DFT results

1. Sc6SbO12 (space group No. 148): r²SCAN formation energy -3.31 eV per atom
2. Zr6Ta2NbC2N7 (space group P63mc): r²SCAN formation energy -1.57 eV per atom
3. Ti6CO2 (space group No. 162): r²SCAN formation energy -1.54 eV per atom
4. YGaMoO6 (space group No. 33): r²SCAN formation energy -2.64 eV per atom
5. Ti2MoN4 (space group No. 51): r²SCAN formation energy -1.26 eV per atom
6. BeAl3B6O13(OH)3 (space group R3m): r²SCAN formation energy -2.53 eV per atom
7. Sr2ZnCoO4 (space group No. 26): r2SCAN+U formation energy -2.28 eV per atom
8. CaBiFeO4 (space group No. 29): r2SCAN+U formation energy -2.02 eV per atom
9. AlMo4N8 (space group P-1), no spin: r²SCAN formation energy -0.48 eV per atom
10. Sc2InN2 (space group No. 194): r²SCAN formation energy -1.37 eV per atom
11. AlSnN (space group No. 31): r2SCAN+rVV10 formation energy -0.86 eV per atom
12. Y3Fe4Ni2Ge6 (space group No. 139): PBEsol formation energy -0.60 eV per atom